Computed values

crystal & symmetry & system & functional & result & experiment \\
\hline
orthorhombic TiSe (titanium monoselenide) & Pnma, no. 62 & (001) facet, 9.4 Å thick film & r²SCAN & work function φ 4.0 eV & - \\
Ni3PtSi4 & Pm & neutral Pt-on-Ni antisite (site 3 of 3), 32-atom cell & GGA-PBEsol & average DOS within approximately ±0.4 eV of the Fermi level 0.285 states/eV per atom & - \\
cubic BiNb$_{6}$Sb & Pm$\bar{3}$, no. 200 & neutral Sb vacancy, simulation box of 32 atoms & GGA-PBEsol & average outward breathing displacement of the defect's nearest neighbours -0.031 angstrom; maximum host-atom displacement Δr$_{max}$ 0.032 angstrom & - \\
tetragonal C$_{2}$GaMgSc & P$\bar{4}$m2, no. 115 & - & PET-OMat-S (machine-learned potential) & atomic volume 15 A^3/atom & - \\
antifluorite magnesium germanide(311) slab & - & 13.4 Å thick film & r²SCAN & average nearest-neighbor distance 2.643 angstrom; vertical distance between the film's topmost and bottommost nuclei 12.07 angstrom; shortest interatomic distance 2.495 angstrom & - \\
zinc-blende mercury selenide(110) slab & F$\bar{4}$3m, no. 216 & 13.0 Å thick film & GGA-PBEsol & surface energy σ 0.2 J/m^2 & - \\
orthorhombic Mg$_{4}$O$_{5}$Zn(001) slab & Immm, no. 71 & 22.1 Å thick film & rigid-ion Morse (force field) & surface energy σ 2.0 J/m^2 & - \\
t-zirconia & - & - & GGA-PBE & calculated energy band gap 4.1 eV & band gap 5.8 eV (tetragonal) \\